formula & space group & functional & result \\
\hline
Ti-Ni-Pd-Sn compound Ti2NiPdSn2 & Pm, no. 6 & r2SCAN meta-GGA & mean atoms-in-molecules (AIM) basin volume for Ti 11.5 Å³; mean atoms-in-molecules (AIM) basin volume for Ni 17.5 Å³; mean atoms-in-molecules (AIM) basin volume for Pd 22.7 Å³; mean atoms-in-molecules (AIM) basin volume for Sn 23.6 Å³ \\
Ba5Nb3O3F20 & P63/m & r2SCAN meta-GGA & mean atoms-in-molecules (AIM) basin volume for Ba 23.2 Å³; mean atoms-in-molecules (AIM) basin volume for Nb 8.7 Å³; mean atoms-in-molecules (AIM) basin volume for O 16.8 Å³; mean atoms-in-molecules (AIM) basin volume for F 14.3 Å³ \\
YNb2Ru5B2 (yttrium niobium ruthenium boride) & Cmmm, no. 65 & r2SCAN meta-GGA & mean atoms-in-molecules (AIM) basin volume for Y 13.1 Å³; mean atoms-in-molecules (AIM) basin volume for Nb 12.9 Å³; mean atoms-in-molecules (AIM) basin volume for Ru 16.8 Å³; mean atoms-in-molecules (AIM) basin volume for B 7.9 Å³ \\
CaAgAs (calcium silver arsenide) & P6_3/mmc, no. 194 & r2SCAN meta-GGA & mean atoms-in-molecules (AIM) basin volume for Ca 14.2 Å³; mean atoms-in-molecules (AIM) basin volume for Ag 23.1 Å³; mean atoms-in-molecules (AIM) basin volume for As 29.8 Å³ \\
CsTl2BiF6 & P21/c & r2SCAN meta-GGA & mean atoms-in-molecules (AIM) basin volume for Cs 37.1 Å³; mean atoms-in-molecules (AIM) basin volume for Tl 31.7 Å³; mean atoms-in-molecules (AIM) basin volume for Bi 17.8 Å³; mean atoms-in-molecules (AIM) basin volume for F 17.7 Å³ \\
Sc-Pt-Al compound Sc2Pt3Al9 & C2/c, no. 15 & r2SCAN meta-GGA & mean atoms-in-molecules (AIM) basin volume for Sc 12.3 Å³; mean atoms-in-molecules (AIM) basin volume for Pt 37.7 Å³; mean atoms-in-molecules (AIM) basin volume for Al 9.8 Å³ \\
Mo-Ni-Rh compound MoNi2Rh & Pnma, no. 62 & r2SCAN meta-GGA & mean atoms-in-molecules (AIM) basin volume for Mo 12.7 Å³; mean atoms-in-molecules (AIM) basin volume for Ni 11.0 Å³; mean atoms-in-molecules (AIM) basin volume for Rh 15.1 Å³ \\
ZnMo2O7 (zinc molybdenum oxide) & P2_1, no. 4 & r2SCAN meta-GGA & mean atoms-in-molecules (AIM) basin volume for Zn 10.1 Å³; mean atoms-in-molecules (AIM) basin volume for Mo 11.0 Å³; mean atoms-in-molecules (AIM) basin volume for O 17.7 Å³ \\
KNaIrBr6 (potassium sodium iridium bromide) & P312, no. 149 & r²SCAN+rVV10 & mean atoms-in-molecules (AIM) basin volume for K 21.8 Å³; mean atoms-in-molecules (AIM) basin volume for Na 9.4 Å³; mean atoms-in-molecules (AIM) basin volume for Ir 15.9 Å³; mean atoms-in-molecules (AIM) basin volume for Br 38.7 Å³ \\
Ti-Ni-Pd-Cu compound TiNiPdCu & I-4m2, no. 119 & r2SCAN meta-GGA & mean atoms-in-molecules (AIM) basin volume for Ti 9.3 Å³; mean atoms-in-molecules (AIM) basin volume for Ni 13.0 Å³; mean atoms-in-molecules (AIM) basin volume for Pd 17.0 Å³; mean atoms-in-molecules (AIM) basin volume for Cu 12.4 Å³ \\
Yb-Au-Sn compound Yb2Au3Sn2 & R-3m, no. 166 & r2SCAN meta-GGA & mean atoms-in-molecules (AIM) basin volume for Yb 16.0 Å³; mean atoms-in-molecules (AIM) basin volume for Au 25.9 Å³; mean atoms-in-molecules (AIM) basin volume for Sn 23.2 Å³ \\
SrPt2InGe (strontium platinum indium germanide) & P4/nmm, no. 129 & r2SCAN meta-GGA & mean atoms-in-molecules (AIM) basin volume for Sr 18.1 Å³; mean atoms-in-molecules (AIM) basin volume for Pt 25.8 Å³; mean atoms-in-molecules (AIM) basin volume for In 20.3 Å³; mean atoms-in-molecules (AIM) basin volume for Ge 16.1 Å³ \\